DFT results

1. SiO<sub>2</sub>(101) (α-cristobalite, single SiOH: 4.9 nm⁻²), C atom (in C2H5Cl3Mo; bonded to 2 H, C and Mo) of the adsorbed product of the step O-MoCl4* + BEt3 → O-MoEtCl3* + BEt2Cl (earlier: MoCl5 binds at O-H and loses Cl as HCl), coverage 0.61 per nm²: r2SCAN ΔSCF on r2SCAN+rVV10 geometries (remark: not checked against measurements; the product may have lower forms) core-level C 1s binding-energy shift (relative to C bonded to 3 H and C in gaseous BEt3) -0.42 eV, initial-state part of the C 1s shift (relative to C bonded to 3 H and C in gaseous BEt3) 1.39 eV, final-state (screening) part of the C 1s shift (relative to C bonded to 3 H and C in gaseous BEt3) -1.81 eV